Compound, Space group, Case, Method, Remark, Result
amorphous Ta2O5 with 4.7 OH per nm², -, "reaction O-H* + Hf(MeCp)2Me(OMe) → O-Hf(MeCp)2Me* + MeOH (Hf(MeCp)2Me(OMe) = methoxo(methyl)bis(methylcyclopentadienyl)hafnium), 1.27 nm² cell", r2SCAN+rVV10, not checked against measurements; one patch of a glass that a learned potential made; the slab has a lower form, "ΔE, separated reactants → adsorbed products -1.38 eV; E(separated products) − E(separated reactants) -1.21 eV; reaction energy for desorption of the gaseous product 0.17 eV"
Hf1 O4 Zr1, "Pc, No. 7", "V_{O}, polar orthorhombic phase, Hf and Zr in alternate (001) planes, charge +1, spin 1/2, on the O site with 1 Hf and 2 Zr at a mean 2.11 Å, about C1 symmetry, nucleus: Hf with 7 O at 2.04 to 2.27 Å, 6.48 Å from the atom with the most spin", HSE06, the isotropic part lacks core polarization, ¹⁷⁷Hf isotropic hyperfine parameter a_iso 15.0 MHz; axial hyperfine constant b of hafnium-177 with A∥ = a + 2b 0.47 MHz
baddeleyite-type HfO2, -, "W_{Hf}, net charge +2 e", r²SCAN, -, minimum principal value of the onsite force-constant tensor Φii of the tungsten atom 35.9 eV/Å²; intermediate principal value of the onsite force-constant tensor Φii of the tungsten atom 37.8 eV/Å²; on-site force constant of W along the stiffest direction 39.6 eV/Å²
P at the S position paired with a vacancy of S across the layer in a free-standing 2H-WS2 monolayer, -, -, HSE06, -, favoured charge state q for EF in the middle of the gap -1 e; maximum stable defect charge q_max 0.00 e; minimum stable charge state -1 e
bare Ru(0001), -, "ordered monolayer of the thiol C12H23F3S (R-SH → RS* + ½ H2, R = 12,12,12-trifluorododecyl), 3.17 molecules per nm², 1 per cell", rev-vdW-DF2, this kind of calculation missed its lab check; such changes were mostly too negative, change in work function after coating (Δφ) -0.28 eV
gaseous GaHF, -, name: fluorohydridogallium, CCSD(T)//ωB97X-D3(BJ), not checked against measurements, ionization energy without geometry relaxation 9.00 eV; adiabatic ionization energy 7.93 eV; EA_v 1.38 eV; electron affinity E(optimized neutral) − E(optimized anion) 1.73 eV; anion vertical detachment energy 2.03 eV
bare (0001) surface of α-Al2O3, -, "ordered monolayer of the sulfonic acid C4H10O3S (R-SO3H → RSO3* + H*, R = butyl, H* on a surface anion), molecular coverage 2.56 nm⁻², 1 per periodic cell", rev-vdW-DF2, this kind of calculation missed its lab check, "height of the monolayer's topmost atom above that of the uncoated surface, excluding hydrogen atoms 4.3 angstrom"
bimolecular gas-phase abstraction step SiH3 + SiHCl3 → SiH3Cl + SiHCl2, -, -, transition-state theory with Eckart tunneling on PW6B95-D3(BJ)//ωB97X-D3(BJ), -, common logarithm of the high-pressure limiting rate coefficient in cm³ molecule⁻¹ s⁻¹ at 100 °C -22.4; common logarithm of the high-pressure limiting rate coefficient in cm³ molecule⁻¹ s⁻¹ at 200 °C -20.4; common logarithm of the high-pressure limiting rate coefficient in cm³ molecule⁻¹ s⁻¹ at 300 °C -19.1; common logarithm of the high-pressure limiting rate coefficient in cm³ molecule⁻¹ s⁻¹ at 400 °C -18.2
B4 ZnO, -, "Mn_{Zn}, overall spin moment 4 μB when the defect charge is +1, 5 μB when it is 0", HISS, such values missed their lab check, "E_rel (q = +1, from the q = 0 geometry) 1.25 eV; Huang–Rhys factor in charge state +1, starting from the geometry of charge state 0 20; effective phonon energy at charge +1, +1/0 configuration coordinate 63 meV; E_rel (q = 0, from the q = +1 geometry) 1.39 eV; Huang–Rhys factor in charge state 0, starting from the geometry of charge state +1 25; effective phonon energy at charge 0, +1/0 configuration coordinate 54 meV"
bilayer of WSSe (S-W-Se from the bottom) on WSe2 midway between AbA BaB and AbA CbC stacking, -, "stacking listed bottom to top, anions in uppercase, layers strained to a common in-plane lattice constant", RPA@PBEsol on r2SCAN+rVV10 geometries, "not checked against measurements; sensitive to the layer spacing, which this method didn't relax", ΔE_tot w.r.t. AbA BaB stacking 22.18 meV per unit cell
interstitial H near the Si3N4/Al0.25Ga0.75N interfaces on both polar faces, -, "5.0 Å into the amorphous Si3N4 from interface 1, the metal face, (0001), of Al0.25Ga0.75N against Si3N4, bonded to 1 N at charge +1, bonded to 1 Si at charge -1, Fermi level at the VBM of Al0.25Ga0.75N, against H2 molecules", HISS, one site in one model; its depth differs with its charge; not checked against measurements, formation energy of the defect with charge q = +1 -3.32 eV
"amorphous multicomponent oxide with In, Ga and Zn cations in a mole ratio of 5:1:6", -, "In atom (bonded to 5 O and 1 H; to 6 O without the defect; 2.25 Å from the defect) at an O vacancy holding one H (charge +1; as H on metal; the missing O was bonded to 4 In; nearest metals In at 1.9 Å, In at 2.3 Å, In at 2.3 Å, In at 2.4 Å and In at 3.8 Å)", r²SCAN, "such values missed their lab check, which had only other elements; a learned potential made the glass", ¹¹⁵In C_Q -351 MHz; asymmetry parameter η of the electric field gradient tensor 0.88
"a-SiN:H ([H] = 20 at.%, cell composition Si44N62H26)", -, "one CO2 molecule, lowest-energy solute site in one amorphous cell, centred 1.85 Å from the nearest atom of the solute-free host, minimum solute–host separation r(O–H) = 2.11 Å", r2SCAN+rVV10, "not checked against measurements; the glass is a bond-switching model; for the intact gas, which may also react with the glass", "binding energy of the dissolved species in the host (free gas as zero, negative if bound) 0.30 eV; change in zero-point energy on dissolution 0.04 eV"
clean MgO(100), -, "reaction Mg* + AlCl3(g) → [1 Al in Mg's place, with 1 Cl adsorbed]* + MgCl2(g) at a top Mg atom (originally bonded to 5 O), A = 1.41 nm² per surface cell", HSE06-D3(BJ)//r2SCAN+rVV10, not checked against measurements, ΔE_conv -0.68 eV
SiF2I2(ads) on NbSi2(10-12) with Si termination, -, -, optB88-vdW//rev-vdW-DF2, the same calculation in rev-vdW-DF2 missed its lab check, "adsorption energy E_ads (negative = bound) -0.60 eV; formation energy referenced to gas-phase HF, SiH4, HI and H2 -4.50 eV"
dipolar dissociation (DD) channel e⁻ + MoFCl4 → F⁻ + [MoCl4]⁺ + e⁻ (gas phase), -, -, CCSD(T)//ωB97X-D3(BJ), not checked against measurements; some of this molecule's thresholds have a large triples correction, thermodynamic energy threshold E_thr at 0 K 8.77 eV
α-GeSe, Pnma, interstitial Ni, r2SCAN+rVV10, this charge state isn't settled, "d_min(Ni–Ge), q = +2 2.31 angstrom"
bare Cu(111), -, "ordered monolayer of the phosphonic acid C11H26NO3P (R-PO(OH)2 → RPO3H* + ½ H2, R = 11-aminoundecyl), 4.55 molecules per nm², 1 per cell", rev-vdW-DF2, this kind of calculation missed its lab check; such tilts were far too large, angle between the chain axis and the surface normal 41 °
oxygen vacancy (V_O) with adjacent yttrium-for-hafnium substitution (2 Y for 2 Hf) near the interface of amorphous InGaZnO4 with amorphous HfO2, -, "z = 0.0 Å into amorphous HfO2, with z = 0 at interface 1", r²SCAN, one site in one model; one charge is only metastable; a nearby site is lower; a lower state of another sort isn't counted; includes a wider rearrangement of the stack; the same calculation in HSE06 missed its lab check, (0/-1) charge transition level above the VBM of amorphous InGaZnO4 3.70 eV; (0/-2) charge transition level above the VBM of amorphous InGaZnO4 2.73 eV
Al7 N8 Sc1, "Cm, No. 8", "Ni_{i}, chemically ordered alloy", HSE06, a lower state may be missing; less sure for a partly filled d or f shell; the host's gap may be too narrow; this method missed its lab check, transition level ε(+/2+) measured from the VBM 2.01 eV; transition level ε(+/2+) measured down from the CBM 3.37 eV; transition level ε(0/+) measured from the VBM 3.09 eV; transition level ε(0/+) measured down from the CBM 2.29 eV; transition level ε(-/0) measured from the VBM 5.04 eV; transition level ε(-/0) measured down from the CBM 0.34 eV
As4 Mg1 Rh6, "P-6m2, No. 187", r2SCAN-optimized geometry, r2SCAN + Boltzmann transport with a constant relaxation time, this method missed its lab check on Hall coefficients for a constant mean free path, "295 K ordinary Hall coeff. (low field, B along a, − for electrons, + for holes) 0.680 ×10⁻¹⁰ m³/C; initial slope dρ_H/dB of the ordinary Hall resistivity at 295 K for B ∥ c (negative if electron-like) 4.34 ×10⁻¹⁰ m³/C; 295 K ordinary Hall coeff. (low field, avg. over directions, − for electrons, + for holes) 1.90 ×10⁻¹⁰ m³/C"
Al1 Pt1, "P2_13, No. 198", "freestanding [100]-oriented nanowire, 1.58 nm in diameter,, 66 atoms per unit cell, composition Al33Pt33, T = 300 K, transport along the wire axis", r²SCAN, not checked against measurements; the k-mesh may miscount a channel, ballistic conductance Gb 4.91 G₀; ballistic electrical conductance divided by cross-section area 0.194 ×10¹⁵ S/m²; Sharvin conductance per unit area relative to the bulk value 0.959; conductivity normalised by its bulk value at the same constant τ 0.532
organosilicate glass (SiCOH) with CH2 as a quarter of its bridges (modelled as Si32C16O48H32), -, "one triplet O2 molecule, at one cell's lowest site, centred 2.75 Å from the nearest atom of the undisturbed glass, closest contact O to H 2.65 Å", PBE0-D3(BJ) on r2SCAN+rVV10 geometries, not checked against measurements; the glass is a bond-switching model; the search can miss sites where the gas takes an electron or reacts, "binding energy of the dissolved species in the host (free gas as zero, negative if bound) -0.23 eV"
amorphous Si3N4 with surface densities of 4.3 NH2 and 4.3 NH per nm², -, "reaction N-H* + HfCl4 → N-HfCl3* + HCl, slab cell with a surface area of 1.16 nm²", r2SCAN+rVV10, its edge-sharing tetrahedra may be unusually reactive; one patch of a glass that a learned potential made; the slab has a lower form, "Hf-N distance of the bond formed in the reaction, in the product geometry 2.05 angstrom"
Ta(NH3)Cl4* on the N-terminated ε-TaN(10-11) surface, -, -, rev-vdW-DF2, "this method missed its lab check; some starts fell apart, so it may be short-lived", "E_f (vs. Ta(s), HCl(g), NH3(g), H2(g)) -8.23 eV"
amorphous HfAl2O5, -, "reaction Hf-O + H2O → Hf-OH + H-O of one molecule with one Hf-O bond, at one 2.07 Å bond picked for a low transition state, with the attacked Hf bonded to 7 O, and the leaving O to 2 Al and 1 Hf at angles of 103° and 104° to the bond", PBE0-D3(BJ) on r2SCAN+rVV10 geometries, a learned potential made the glass; the attacked bond doesn't fully break, theoretical zone-centre energy gap of the cell at the reaction's saddle point 6.42 eV; theoretical Γ-point band gap of the product supercell 6.46 eV
tetragonal SrTiO3, -, "Mg_{Ti}, charge -1, spin 1/2, about C1 symmetry, nucleus: Ti with 6 O at 1.87 to 2.08 Å, 1.95 Å from the atom with the most spin", HSE06, this charge is never the stable one; some of the distortion may be the host's own, PAW-sphere p spin population of the atom -0.004 electrons; integrated d spin density inside the atomic PAW sphere -0.038 electrons
RuCpEt(CO)2 adsorbed on α-cristobalite SiO2(101) with 2.4 OSiMe3 and 2.4 OH per nm², -, "coverage 0.61 per nm², intact", RPBE-D3//r2SCAN+rVV10, not checked against measurements; one of several forms of this termination, adsorption energy (negative if bound) -0.51 eV
SiHCl* → SiCl* + H* on Co/Si-terminated CoSi2(110), -, -, rev-vdW-DF2, -, "dTS(Si-H), breaking bond 2.16 angstrom; transition-state imaginary-mode wavenumber with immobile slab atoms, sign dropped 113 1/cm; transition-state net Bader charge of the adsorbate -0.09 e; ZPE difference between transition state and initial state -0.07 eV"
rutile cell of 16 TiO2 formula units with 4 O replaced with F and 1 Ti atom removed, -, "lowest in energy of the configurations sampled, zero-stress P1 structure, undistorted rutile axes a ≤ b, monodomain at 0 K with strain held fixed", PBEsol, "the same calculation in r2SCAN+rVV10 missed its lab check; seems to include a switch that may be irreversible; the cell is polar, so this may be a frozen ferroelectric's response; undoped rutile TiO2 comes out much too soft", "εr along c between E = −1 and +1 MV/cm 230; field-induced polarisation along c at 1 MV/cm, stiffer sense 16.49 μC/cm2; stored energy per unit volume at 1 MV/cm applied along c in the stiffer sense 6.88 J/cm³; electric polarisation induced by a 1 MV/cm field in the more polarisable sense of the c axis 24.01 μC/cm2; volumetric energy density stored on charging to 1 MV/cm along c with the softer bias polarity 8.34 J/cm³"
gas-phase dissociative electron attachment e⁻ + GaMe2(NiPr2) → GaMe(NiPr2) + CH3⁻, -, -, r2SCAN-D4//ωB97X-D3(BJ), not checked against measurements, thermodynamic energy threshold E_thr at 0 K 3.14 eV
electron-induced dipolar dissociation of gaseous ZnH(NH2) into ZnH⁺ and NH2⁻, -, -, CCSD(T)//ωB97X-D3(BJ), not checked against measurements, thermodynamic energy threshold E_thr at 0 K 10.83 eV